DFT results

| crystal | symmetry | case | functional | remark | result |
|---|---|---|---|---|---|
| WAlCN | #156 | - | GGA-PBEsol | - | formation energy -0.27 eV per atom |
| MoSn2S3Se3 | P3m1 | - | PET-OMat-S (machine-learned potential) | doubtful: it includes the strain energy of another functional's geometry | formation energy -0.31 eV per atom |
| Sr2HfZrO6 | Pmm2 | at 12 GPa | PBE0@PBE | - | calculated smallest direct gap 6.459 eV |
| indium metal (In) | #139 | (001) in-plane biaxial strain of +3.6% | GGA-PBE | - | density of states within about 0.2 eV of the Fermi level 0.505 states/eV per atom; mean Fermi velocity 13.71 10⁵ m/s; mean in-plane stress, positive in tension 0.455 GPa |
| Ta5NbC6 | P-6 | at 3 GPa | rSCAN | - | density of states within about 0.4 eV of the Fermi level 0.437 states/eV per atom |
| In2PSb | P3m1 | +1% uniaxial strain along [0001] | LDA | - | volume 29.3 Å³ per atom |
| Zr2Ti3N5 | R-3m | -2% uniaxial strain along [1-100] | GGA-PBE | - | mean transverse strain 0.521 % |
| layered lithium niobite | - | ε_[0001] = -3.6%, uniaxial | LDA | - | hole mass (harmonic mean over directions) 0.567 m_e |
| dititanium carbide (Ti2C) | #166 | - | LDA | - | density of states within about 0.2 eV of the Fermi level 0.637 states/eV per atom; mean Fermi velocity 2.852 10⁵ m/s |
| iron diantimonide (FeSb2) | #140 | ε_[001] = +0.5%, uniaxial | MACE-MPA-0 (machine-learned potential) | - | energy relative to the unstrained cell 0.137 meV/atom; uniaxial stress, positive in tension 0.457 GPa |
| PtPdAsI | #156 | - | GGA-PBE | - | formation energy -0.08 eV per atom |
| Fe2YSi2 | I4/mmm | on the lattice of Fe2ZrSi2 | GGA-PBEsol | - | density of states within about 0.2 eV of the Fermi level 0.886 states/eV per atom; Drude plasma energy (mean over directions) 4.288 eV; Drude plasma energy (in the basal plane) 3.724 eV; Drude plasma energy (along c) 5.237 eV; resistivity times mean free path, ρλ (mean over directions) 9.609 10⁻¹⁶ Ω m²; resistivity times mean free path, ρλ (in the basal plane) 11.53 10⁻¹⁶ Ω m² |